Simulation summary

| Crystal | System | Method | Remark | Apparent activation energy relative to the separated reactants [eV] | Barrier height measured from the adsorbed state [eV] | Transition-state destabilization by the inhibitor (positive if raised), inhibited minus uninhibited surface at their respective best sites [eV] | Adsorbed-product state energy with respect to the isolated reactants [eV] | ΔE_r for non-interacting reactants going to non-interacting products [eV] |
|---|---|---|---|---|---|---|---|---|
| amorphous SiO2 with 4.1 OH per nm² | reaction O-H* + HfCl4 → O-HfCl3* + HCl at a full inhibitor layer of 1,3-diisopropylimidazol-2-ylidene (bound by IiPr + H* → C9H17N2*; 0.7 per nm²), 1.45 nm² cell | rev-vdW-DF2//r2SCAN+rVV10 | not checked against measurements; one patch of a glass that a learned potential made; the slab has a lower form | -1.04 | 1.08 | -0.58 | -1.92 | -1.57 |